Calculated properties

rhombohedral ZnSnAsP [R3m], mobile electrons
functional: r2SCAN with spin–orbit coupling
remark: The undoped crystal's own electrons and holes change the coefficient by 10 μV/K or more up to 10¹⁸ per cm³ at 600 K and up to 10¹⁹ at 900 K, and the second set's often at heavier doping and lower temperature too. Those values hang on the gap, and on giving electrons and holes the same relaxation time. r2SCAN usually makes a gap too narrow. HSE06 gives these bands a gap of 0.57 eV
highest power factor over relaxation time (with a coefficient of at least 100 microvolt per K, 300 K): 9.7 ×10¹⁰ W/(m K² s)